an O vacancy near the interface of amorphous HfO2 on amorphous In2O3, 5.5 Å into the amorphous HfO2 from interface 2, at a site bonded to 4 Hf
functional: TASK
remark: one site in one model; shallow levels aren't counted; a lower structure may be missing
equilibrium charge state over the entire bandgap of amorphous In$_2$O$_3$: 2 e